K3P2Pd3 (R-3m, #166); r²SCAN; calculated density 4.36 g/cm^3; decomposition energy (negative if stable) -15 meV per atom; energy of cohesion 3.22 eV/atom; N(EF) 0.47 per eV per atom
Li2SrSiO4 (P3121); HSE06; formation energy -2.77 eV/atom